Simulation summary

[r²SCAN] strontium gold nitride Sr₄AuN (I4₁/a): (ρλ)_max (worst transport axis) = 94.6 ×10⁻¹⁶ Ω m²
[r²SCAN] La₂Ni₂GeSi (P-6m2): (ρλ)_max (worst transport axis) = 30.3 ×10⁻¹⁶ Ω m²
[r²SCAN] intermetallic TiZn₂Al (P4/mmm): (ρλ)_max (worst transport axis) = 18.1 ×10⁻¹⁶ Ω m²
[r²SCAN] intermetallic Sr₂Au₆ZnAl (C2/m): (ρλ)_max (worst transport axis) = 27.7 ×10⁻¹⁶ Ω m²
[r²SCAN] CaCuF6 (R-3m): (ρλ)_max (worst transport axis) = 47.0 ×10⁻¹⁶ Ω m², current spin polarization = 100 %
[r²SCAN] europium nickel hydride Eu₂NiH₆ (I4/mmm): (ρλ)_max (worst transport axis) = 50.5 ×10⁻¹⁶ Ω m², current spin polarization = -57 %
[r²SCAN] La2NiSi3 (P6/mmm): (ρλ)_max (worst transport axis) = 22.6 ×10⁻¹⁶ Ω m²
[r²SCAN] LaAu4Zn6 (P-6m2): (ρλ)_max (worst transport axis) = 17.1 ×10⁻¹⁶ Ω m²
[r²SCAN] magnesium titanium tantalum nitride Mg₃Ti₂TaN₆ (C2/m): (ρλ)_max (worst transport axis) = 31.6 ×10⁻¹⁶ Ω m²
[r2SCAN+rVV10] Y₈PdTe₄Se₃ (R-3m): (ρλ)_max (worst transport axis) = 41.8 ×10⁻¹⁶ Ω m²
[r²SCAN] Na₂Cr₃Te₂Se₄ (C2/m): (ρλ)_max (worst transport axis) = 442 ×10⁻¹⁶ Ω m², current spin polarization = 24 %
[r²SCAN] yttrium palladium germanide Y₃Pd₄Ge₄ (Immm): (ρλ)_max (worst transport axis) = 25.1 ×10⁻¹⁶ Ω m²